When triclinic bismuth orthoniobate is calculated with r2SCAN with the gap of HSE06, with independent particles, the highest principal refractive index n_max (λ → ∞) is 2.38 and the Wemple–DiDomenico oscillator energy is 7.2 eV.

When Cu2SeBr (#122) is calculated with hybrid DFT (HSE06), the ΔE_f is -0.28 eV atom⁻¹.

We ran AMSET (on r2SCAN's bands) on Rb2GeS3 (#12) and found that its photodiode electron mobility μ_n is 3.7 cm²/(V s) and its hole drift mobility in the photodiode is 0.9 cm²/(V s).

We ran DFT (r2SCAN) on GdRh4B4 (#137) (remark: the magnetic order is undecided) and found that its maximum local magnetic moment is 7.02 Bohr magnetons, its saturation magnetic polarisation J_s is 0.80 T, its absolute spin polarisation at the Fermi level is 1 % and its energy advantage of parallel spin alignment over the best alternative arrangement is 0.0 meV per magnetic atom.

When the (130) face of Hf2NbSn (#63) is calculated with DFT (r2SCAN), the surface energy is 1.82 J/m^2.

When ReTe2 (P-1) is calculated with phonons at Γ and the response to a field (r2SCAN+rVV10), the total (electronic + ionic) dielectric constant passed to AMSET is 15.7 and the polar phonon effective energy ħω_eff is 22 meV.

When ytterbium dibromide (YbBr2) (#58) is calculated with hybrid DFT (HSE06), the calculated minimum direct band gap is 3.14 eV and the calculated SOC-corrected band gap is 2.51 eV.

When ordered ScCd0.75Zn0.25 (#123) is calculated with DFT (r2SCAN), the ΔE_f is -0.35 eV atom⁻¹.